- second intermediate in the aqueous cleavage of the Si-N bond of Si(NH2)2(OH)-NHSiH3 (a cluster model of silicon nitride) by HF with acetic acid, 3 further explicit waters, etchant at 1 mol/L, its parts already together, associative path; at this point: adduct: ωB97M-V/SMD//B3LYP-D4 Si-F WBO (newly formed bond) 0.47